Al/Ru-terminated RuAl(110) with an adlayer of Ru atoms, A = 1.01 nm² | r2SCAN+rVV10//rev-vdW-DF2 (remark: not checked against measurements; lies above a mixture of thinner and denser layers in rev-vdW-DF2; the energy of spin polarization is rev-vdW-DF2's; the program warned about an electronic state; the slab's lower magnetic state isn't used) | average formation energy per adsorbed species at 5.9 per square nanometre, referred to solid ruthenium: 1.05 eV | average formation energy per adsorbed species at 7.9 per square nanometre, referred to solid ruthenium: 0.88 eV
BaZrO3 (Pm-3m), (110) surface, cubic perovskite structure, 17.8 Å slab, relaxed in the 1×1 cell, a cut that shares one atomic plane's atoms between the two sides, with O outermost on both sides | r²SCAN (remark: may be a surface state) | ionization potential (IP) of the highest occupied state: 5.93 eV
intermediate in the aqueous oxidation of the Si-H bond of SiF3-H by H2O2 with HF, 3 further explicit waters, etchant at 1 mol/L, its parts already together, multistep oxidation; at this point: adduct | ωB97M-V/SMD//B3LYP-D4 | Wiberg bond index of the Si–H bond to the leaving group: 0.81 | intrinsic atomic orbital partial charge on the central silicon atom: 1.79 e | IAO atomic charge on the departing H atom: -0.24 e | Wiberg bond order (WBO) of the new silicon–oxygen bond: 0.49
tetragonal Al₃Ru₂ (I4/mmm), interstitial C (Cᵢ), ground-state configuration, C adjacent to 2 Al and 4 Ru, for CH₄ reacting to give dissolved C and free H₂ | PBEsol on rescaled r2SCAN geometries (remark: not checked against measurements) | heat of solution without zero-point correction: 2.90 eV | E_sol incl. r2SCAN ZPE: 2.36 eV
Ag at the Σ7 (321)[-111] symmetric tilt grain boundary in fcc Rh, substituting for Rh 1.9 Å from the boundary plane, one solute atom per 0.81 nm² | r²SCAN (remark: this method missed its lab check) | energy change on moving the solute from a substitutional site in bulk Rh to the segregation site: -0.27 eV
Si₃H₈* → SiH₃SiHSiH₃* + H* on the Si-terminated tetragonal MoSi₂(112) surface with 1.8 C₆H₆/nm² preadsorbed, A = 1.65 nm² | harmonic transition-state theory on rev-vdW-DF2 (remark: this method missed its lab check on clean surfaces' barriers; an adsorbed state may be short-lived) | log10(k_rev/s⁻¹) at 300 °C, per site at unit coverages: 0.4
ZnO (P63mc) with Ce on 2.78% of the Zn sites (1.2×10²¹ cm⁻³), periodic array of neutral dopants, at the undoped r2SCAN lattice, site symmetry m | r²SCAN (remark: not checked against measurements; another form is close in energy, and other methods may prefer it) | interatomic distance from Ce averaged over its first nearest neighbors (1NN): 2.218 Å | shortest bond length around Ce: 2.205 Å | maximum nearest-neighbour distance of Ce: 2.250 Å | Ce off-center displacement: 0.04 Å | mag. moment/dopant: 0.95 μB | mean undoped-host bond length at the substitution site: 1.973 Å
dimerized Si(100) (2×1) with a monolayer of F, one on each dimer atom, C atom (bonded to 3 H and Al; one of 2 alike) of intact adsorbed AlMe2(OiPr), adsorbed at an areal density of 0.85/nm² | r2SCAN ΔSCF on r2SCAN+rVV10 geometries (remark: not checked against measurements; at best metastable, as a reacted form is lower) | C 1s CLS (reference: C bonded to 3 H and Al in AlMe2(OiPr) gas): 0.09 eV | initial-state part of the C 1s shift (relative to C bonded to 3 H and Al in gaseous AlMe2(OiPr)): 1.24 eV | C 1s CLS, final-state part, vs. C bonded to 3 H and Al in AlMe2(OiPr)(g): -1.15 eV
Zn substituting for Hf near the a-HfO₂/a-InGaZn₄O₇ interface, 2.5 Å from interface 1 in a-HfO₂, coordinated by 7 O | r²SCAN (remark: one site in one model; a metastable level in HSE06; the same calculation in HSE06 missed its lab check) | ε(+1/0) − E_VBM, a-InGaZn₄O₇: 0.41 eV | ε(0/-1) − E_VBM, a-InGaZn₄O₇: 0.84 eV | ε(-1/-2) − E_VBM, a-InGaZn₄O₇: 0.71 eV
Si-Br cleavage in Si(SiH₃)₃-Br by F⁻ (halogen-etched Si cluster model, aqueous), 1 M etchant, 3 more waters treated explicitly, associative channel | PBE0-D3(BJ)/SMD//B3LYP-D4 (remark: this method missed its lab check; rough, as its top isn't a saddle) | ΔG‡ at 25 °C (maximum rise in G from the reactants or any prior minimum): 39.7 kJ/mol | per-bond log10 TST rate (rate in s⁻¹) for 1 M etchant at T = 25 °C: 5.8
amorphous In-Ga-Zn oxide (In:Ga:Zn = 1:1:4), O atom (bonded to 2 In and 2 Zn; 2.54 Å from the defect) at an O vacancy (charge +2; the missing O was bonded to 2 In and 2 Zn; nearest metals Zn at 2.2 Å, Zn at 2.2 Å, Ga at 2.7 Å, In at 2.8 Å and In at 2.9 Å) | LAK on r2SCAN geometries (remark: such values missed their lab check; a learned potential made the glass) | ¹⁷O QCC (C_Q): -3.04 MHz
cubic Al (Fm3̄m), molybdenum impurity atoms dissolved | r²SCAN (remark: this method missed its lab check on differences between solutes) | activation energy for vacancy-mediated diffusion at equilibrium, referenced to the most stable site: 3.18 eV
reaction Ga(OH)₂(H₂O)-AsH₂ + CH3COOH (aq, Ga-As cleavage, GaAs cluster model), pathway with the entering group first bound to the metal, at 1 M etchant with 3 more explicit waters | LC-ωPBE-D3(BJ)/SMD//B3LYP-D4 (remark: this method missed its lab check; the change with temperature is unreliable; the metal has fewer neighbors than in many solids, so may react far more easily than its film; the metal may hold too few waters; ωB97M-V's barriers on metals are below measured ones) | per-bond log10 TST rate (rate in s⁻¹) for 1 M etchant at T = 80 °C: 3.8
bare cubic TaN(100), distorted, surface N atom (bonded to 4 Ta, and to Si of the adsorbate; 0.2 Å above the adsorbate-free surface's top heavy atom) beside intact adsorbed SiH(NMe2)3, coverage 0.65 per nm² | r2SCAN+rVV10 (remark: the thin slab distorts; the surface is metastable, as it has a lower form) | minimum bond distance r_min(N–Ta): 2.14 Å | d_max(N–Ta): 2.35 Å | distance from surface N to the bonded Si atom of the adsorbate: 1.79 Å
gas-phase reaction Al(CH3)3 + Si(OH)2(OSiH3)2 → Al(OSi(OH)(OSiH3)2)(CH3)2 + CH4, second reactant: a molecular model of a geminal silanol; surface modeled: silica | ωB97X-D3(BJ) (remark: the new group bends back onto the metal, which a surface may not allow) | entropy change of the reaction at 298 K and 1 bar: -57.1 J/(mol K) | zero-point vibrational energy contribution to the heat of reaction: 4.9 kJ/mol
O_i point defect near the SiO₂-on-Si₃N₄ interface, d = 1.5 Å from interface 2 into a-Si₃N₄, bonding: 3 Si (q = +2), 2 Si (q = -2) | HSE06 (remark: one site in one model; the defect moves or rebonds away from this site; its depth differs with its charge; this method missed its lab check) | ε(0/-2) − E_VBM, a-Si₃N₄: 2.00 eV | EC − Et (0/-2, a-Si₃N₄): 2.45 eV | ε(0/-2) − E_VBM, a-SiO₂: 4.33 eV | EC − Et (0/-2, a-SiO₂): 3.14 eV
thermal Pt ALD on Pt(111) (Pt(CH₃)₂(COD)/purge/H₂O/purge), doses: 10 Pa for 2 s then 100 Pa for 10 s, with 5 s purges, cod: 1,5-cyclooctadiene | a mean-field microkinetic model on rev-vdW-DF2 (worse than guessing on published processes) (remark: this model missed its lab check; the precursor already loosens a ligand as it lands; the model has no sink for the precursor's carbon, so any that stays limits growth; self-limited growth, with solid C favoured) | net Pt atom uptake per ALD cycle at 400 °C: 1.0 atoms/nm²
Ga-Zn-O in the amorphous phase (Ga:Zn at. ratio 1:1), O atom (bonded to 1 Ga and 2 Zn; 3.11 Å from the defect) at an O vacancy (charge +2; the missing O was bonded to 2 Ga and 1 Zn; nearest metals Ga at 1.7 Å, Ga at 2.0 Å, Zn at 2.3 Å, Ga at 2.6 Å and Ga at 2.7 Å) | LAK on r2SCAN geometries (remark: such values missed their lab check; a learned potential made the glass) | ¹⁷O QCC (C_Q): 4.44 MHz
m-HfO₂, Ba–W defect pair (Ba_Hf–W_Hf), net charge 0 e | r²SCAN (remark: such values missed their lab check) | initial-state ΔBE(O 1s) vs. defect-free crystal (single atom at r = 3.1 Å from defect center): -0.24 eV | initial-state ΔBE(O 1s) vs. defect-free crystal (single atom at r = 3.3 Å from defect center): 0.59 eV | initial-state ΔBE(O 1s) vs. defect-free crystal (single atom at r = 3.4 Å from defect center): -0.37 eV | initial-state O 1s core-level binding-energy shift relative to the perfect crystal (single atom 3.7 Å from the defect center, lower value of the 2 inequivalent sites at that distance): 0.26 eV | initial-state O 1s core-level binding energy shift relative to the pristine crystal for an atom 3.7 Å from the defect center (higher value of 2 inequivalent site types at that distance): 0.63 eV | initial-state ΔBE(O 1s) vs. defect-free crystal (single atom at r = 3.8 Å from defect center): -0.45 eV
reaction Ni(Me-amd)2* → Ni(CH3NC(CH3)NCH2)(Me-amd)* + H* on Ni/Si-terminated NiSi(010) (axes b < a < c), Me-amd: N,N'-dimethylacetamidinate | rev-vdW-DF2 (remark: the surface itself rearranges; the barrier may be too low, as DFT didn't follow the whole path) | d(C–H) at the transition state for the bond being cleaved: 2.10 Å | magnitude of the TS imaginary frequency with the slab atoms held fixed: 130 cm⁻¹ | q_Bader(ads) at the TS: -1.49 e | zero-point energy correction to the forward activation energy: -0.18 eV
amorphous Ga2O3, Ga atom (bonded to 5 O at 1.86 to 2.09 Å), defect-free, quenched sample 6 | LAK on r2SCAN geometries (remark: such values missed their lab check; a learned potential made the glass) | ⁷¹Ga quadrupole coupling constant (C_Q): -25.4 MHz
amorphous In-Ga-Zn oxide (In:Ga:Zn = 5:1:6), O atom (of a hydroxyl; neighbours Zn at 2.05 Å (which has 4 O), In at 2.18 Å (6 O), In at 2.22 Å (5 O); H at 1.020 Å; 1.02 Å from the defect) at interstitial H (charge +1; as a hydroxyl; nearest metals Zn at 2.2 Å, In at 2.5 Å, Zn at 2.5 Å, In at 2.5 Å and In at 2.6 Å), 1 eV broadening, energy scale calibrated to ZnO's measured peak | r2SCAN with a full core hole (remark: such values missed their lab check; a learned potential made the glass) | O K-edge XANES onset energy at σ = 0.25 Mb: 533.09 eV | centre of gravity of the oxygen K-edge X-ray absorption spectrum over 528–548 eV: 539.66 eV | energy position of peak 1 of 2 in the O K-edge X-ray absorption near-edge structure: 534.4 eV | O K-edge absorption peak energy (2nd of 2 peaks): 539.5 eV
GaN, O–vacancy defect pair (O_N–V_Ga), net spin moment: 1 μB for charge +1, 2 μB for charge 0 | HISS (remark: the spin is unsure; may be a broken-symmetry spin state; the carrier's state changes on the way, so the curve is extrapolated; such barriers missed their lab check, and real ones can be far lower) | ΔEb for e⁻ capture (Marcus), initial charge state +1: 1.35 eV
Σ9 (110)/(-7-78)[1-10] asymmetric tilt grain boundary in bcc Ta | PBEsol + Landauer transport (remark: the same calculation in r2SCAN missed its lab check; may depend on the cell's size) | resistance-area product: 1.07 fΩ m² | average electron reflection coefficient, incident from the (110) grain: 65.2 % | average electron reflection coefficient, incident from the (7̄7̄8) grain: 65.4 % | G/A (Landauer): 0.6113 ×10¹⁵ S/m²
InP, Be–Mg defect pair (Be_In–Mg_In), charge 0, Cs symmetry, local vibrational mode: the 9th highest of 11 found about its light atoms, mostly of atoms other than the defect's Be and Mg, in a phonon gap | r²SCAN (remark: its lab check passed, but had no case like this; the defect has a further local mode, which wasn't calculated; further local modes may be missing) | harmonic wavenumber: 213 cm⁻¹
reaction of H₃PO₄ with SiF₃–OSiH₃ (model compound for SiO₂) that cleaves the Si–O linkage in aqueous solution, 1 further explicit water, etchant at 1 mol/L, a second alternative to the lowest path found, associative path | ωB97M-V/C-PCM//B3LYP-D4 (remark: this method missed its lab check) | ΔG‡ at 25 °C (maximum rise in G from the reactants or any prior minimum): 58.6 kJ/mol
β-Si₃N₄(0001) with mixed NH₂ (6.0 per nm²) and NH (6.0 per nm²) termination, reaction N-H* + Co(iPr-amd)2 → N-Co(iPr-amd)* + HiPr-amd (first ligand exchange; iPr-amd = N,N'-diisopropylacetamidinato), surface supercell of 1.50 nm² | r2SCAN+rVV10 (remark: not checked against measurements) | desorption energy of the gas-phase product: 1.02 eV
H₂O₂ cleavage of the Sc-N bond in ScF₂(H₂O)-NHSc(OH)₂(H₂O), a cluster model of ScN, in aqueous solution, with the O-O bond of H₂O₂ left intact, pathway with the entering group first bound to the metal, at 1 M etchant with 3 more explicit waters | r2SCAN-D4/SMD//B3LYP-D4 (remark: this method missed its lab check; includes the metal's uptake of water; the metal may hold too few waters; forms with a further bridge, which can be much lower, were left out) | relative Gibbs energy of the pre-reactive complex (25 °C, separated reactants as zero): -80.5 kJ/mol | ΔG‡(TS1) vs. separated reactants (Sc–O formation + H transfer, 25 °C): -56.9 kJ/mol | Gibbs free energy of the intermediate (bond intact, new non-water ligand on the metal) relative to the separated reactants at 25 °C: -99.4 kJ/mol | Gibbs free energy of TS2 (Sc–N bond cleavage with H transfer) relative to the separated reactants at 25 °C: -65.7 kJ/mol | ΔG of the product complex vs. separated reactants (25 °C): -168.2 kJ/mol
gas-phase dissociative ionization e⁻ + LaH(NEtMe)2 → La(NEtMe)2 + H⁺ + 2 e⁻ | PBE0-D3(BJ)//ωB97X-D3(BJ) (remark: not checked against measurements) | thermodynamic threshold (T = 0 K): 16.45 eV
AlBr₂Cl* → AlBrCl* + Br* on D0₂₃-ZrAl₃(110), Al-terminated | optB88-vdW//rev-vdW-DF2 (remark: the same calculation in rev-vdW-DF2 missed its lab check) | Ea from the adsorbed reactant: 0.07 eV | TS energy vs. gas-phase reactant: -2.23 eV
amorphous mixed oxide of indium, gallium and zinc in the atomic proportions 1:3:6, Zn atom (neighbours O at 1.90, 1.96 and 1.98 Å; nearest metal Zn at 2.69 Å; 1.9 Å from the defect) at an O vacancy holding one H (charge 0; as H on metal; the missing O was bonded to 1 Ga and 3 Zn; nearest metals Zn at 1.5 Å, Zn at 1.9 Å, Zn at 2.3 Å, Ga at 2.5 Å and In at 3.6 Å) | LAK on r2SCAN geometries (remark: a learned potential made the glass; it may ionize in a larger cell; this form is never the stable one in HSE06) | s-like net spin within the atom's PAW radius: 0.054 electrons | p-orbital spin population in the atom's PAW sphere: 0.060 electrons | d component of the site-projected spin magnetisation (PAW sphere): 0.011 electrons
cubic ordered In₀.₇₅Al₀.₂₅As (P4̄3m), Pt dopant on an Al site (Pt_Al), atomically ordered alloy | HSE06 (remark: a lower state may be missing) | luminescence band width at 300 K for capture of an electron by the defect with charge +1: 0.19 eV